formula & symmetry & theory & remark & result \\
\hline
tetragonal Co3Si5 & I4/m & DFT (r2SCAN) & - & volume per atom 12 Å³/atom \\
tetragonal Mn3Os3Ga2 & P-4m2 & DFT (r2SCAN) & the magnetic order is undecided & largest local moment 3.51 Bohr magnetons; magnetization 0.00 T; magnitude of the spin polarization at the Fermi level 0.00 %; FM stabilisation energy against the most favourable competing order -186 meV per magnetic atom \\
monoclinic Al3V2O8 & P21 & hybrid DFT (HSE06) & - & calculated electronic band gap 2.1 eV \\
Fe6UO12 & R-3 & DFT (r2SCAN) & - & bulk modulus B 193 GPa \\
orthorhombic LaTiSbS6 & Pnma & r2SCAN+rVV10 & - & calculated electronic band gap 0.3 eV \\
rhombohedral TlMg2OsO6 & R3 & hybrid DFT (HSE06) & - & volume per atom 11 Å³/atom \\
rhombohedral Be2(BO3)F & R32 & diffusion Monte Carlo on cohesion (with LDA's fixed nodes, against r2SCAN) & - & DMC correction to E_coh -0.11 eV/atom \\
triclinic CsFe4S8 & P1 & DFT (r2SCAN) & - & net spin moment 0.0 Bohr magnetons per atom \\